Calculated properties

When the Hf$_{3}$Si$_{2}$(111)/hexagonal GaN(10-10) interface is calculated with r2SCAN+rVV10 with HSE06 band edges (remark: this method failed a lab check: a barrier's change between two metals on one substrate), the Schottky barrier height for electrons is 0.79 eV and the Schottky barrier height for holes is 2.41 eV.
We ran DFT-r2SCAN on the Nb$_{3}$Ge–In$_{2}$AsP(001) interface and found that its interfacial energy is -0.06 J m⁻².
We ran HSE06 + SOC on the Al$_{0.3125}$Ga$_{0.6875}$N/Al$_{0.9375}$Ga$_{0.0625}$N heterojunction, (0001) orientation, at the in-plane lattice constant of GaN and found that its conduction band offset E$_{c}$(Al$_{0.9375}$Ga$_{0.0625}$N) − E$_{c}$(Al$_{0.3125}$Ga$_{0.6875}$N) is 0.887 eV, its calculated E$_{g}$(Al$_{0.3125}$Ga$_{0.6875}$N) is 3.795 eV and its calculated E$_{g}$(Al$_{0.9375}$Ga$_{0.0625}$N) is 4.930 eV.
When interfacial nitrogen impurity on silicon lattice sites, Sc$_{3}$Si$_{5}$(11-20) on Si(001) (1.12×10¹⁴ per cm²) is calculated with DFT-HSE06 (remark: another sort of site lies lower; an idealized interface; the same calculation in r2SCAN failed its lab check), the solute energy relative to the main interface site (Si site, third atomic layer on the Si side) is 1.01 eV, the interstitial site energy at the interface, referenced to the main interface site is -0.84 eV, the relative energy of the impurity substituting for Si at the interface, referenced to the main interface site is 0.00 eV and the energy difference ΔE (Si site in the bulk-like region of Sc$_{3}$Si$_{5}$ minus main interfacial site) is 0.16 eV.
We ran r2SCAN with HSE06 band edges on the Zr–AlGaN$_{2}$(10-10) interface (remark: this method failed its lab check) and found that its Schottky barrier height for electrons is 1.73 eV and its Schottky barrier height for holes is 2.46 eV.
When Zn$_{2}$SnO$_{4}$(001) [spinel (100)] with a PrMg$_{2}$(100) overlayer is calculated with r2SCAN+rVV10 (remark: this method failed a lab check: work of separation), the work of separation is 3.40 J m⁻².
We ran r2SCAN+rVV10 with HSE06 band edges on tetragonal GeO$_{2}$(100) deposited on LaOF(001) and found that its valence band offset E$_{v}$(GeO$_{2}$) − E$_{v}$(LaOF) is -0.01 eV and its conduction band offset E$_{c}$(GeO$_{2}$) − E$_{c}$(LaOF) is -2.66 eV.
We ran DFT-r2SCAN on the Sr–F-terminated diamond(110) interface and found that its interfacial energy is -6.19 J m⁻².
When Nb on ZnSe(110) is calculated with DFT-r2SCAN, the interfacial energy is -0.06 J m⁻².
When SiSe$_{2}$(010) with a ThN(100) overlayer is calculated with r2SCAN+rVV10 (remark: this method failed a lab check: work of separation), the work of separation is 1.08 J m⁻².
We ran DFT-r2SCAN on a Pd$_{3}$Be gate on a-HfO$_{2}$ (remark: a learned potential made the glass) and found that its vacuum WF of the gate electrode with the dielectric removed is 4.621 eV and its work of adhesion W$_{ad}$ for rigid separation is 1.647 J m⁻².
When the PtSi–Si(111) interface, with segregated As is calculated with DFT-r2SCAN, the interfacial energy is 0.75 J m⁻².